Computed values

| Compound | Symmetry | Case | Functional | Remark | Theoretical Eg [eV] | experimental value |
|---|---|---|---|---|---|---|
| AlBPSb | P3m1 | +2% biaxial strain in the (0001) plane | r2SCAN+D3(BJ) | - | 0.98 | - |
| Sn3SSe2 | C2/c | - | WC | - | 0.00 | - |
| Na2PbHgCl6 | R3 | - | r²SCAN | - | 2.70 | - |
| InAlTe3 | Cc | - | HSE06 | - | 1.62 | - |
| Cs4Pt2S2TeSe | Cm | - | DSH | - | 2.87 | - |
| In4PN3 | P-43m | - | WC | - | 0.00 | - |
| Hf2VC | P6_3/mmc | - | r2SCAN+D3(BJ) | - | 0.00 | - |
| monoclinic gallium(III) sulfide | Cc | at 4 GPa | MN12-SX | - | 3.25 | Ga2S3 (Cc) at ambient pressure: band gap 3.2 eV |
| BaSrAg2P2 | P-3m1 | - | r²SCAN | - | 0.40 | - |
| GeSiC | Imm2 | +3% uniaxial strain along [100], other dimensions held | HSE12 | doubtful | 0.69 | - |
| W6GeSi2 | P-62m | on the lattice of Ti6GeSi2 | HSE06 | - | 0.00 | - |
| In3AlP2Sb2 | Cmm2 | on the lattice of In3AlP2As2 | GW (G0W0@HSE06) | - | 1.15 | - |